compound  symmetry  method  modulus of rigidity (G) [GPa]  tensile modulus [GPa]  ν  density ρ [g/cc]  bulk modulus −V(∂P/∂V) [GPa]  A^U
strontium rhodium germanide (SrRhGe2)  Cmcm, #63  r²SCAN  30.2  81.1  0.34  6.60  83.9  0.50
intermetallic BaAuZn2Ga  I4mm, #107  r²SCAN  15.3  42.4  0.38  7.99  59.7  8.2
strontium nickel aluminum germanide (Sr2Ni4AlGe3)  P-4m2, #115  r²SCAN  41.6  108  0.30  6.29  92.4  0.69
intermetallic Y4Rh2IrGa  P4/mmm, #123  r²SCAN  35.9  96.9  0.35  8.27  107  0.18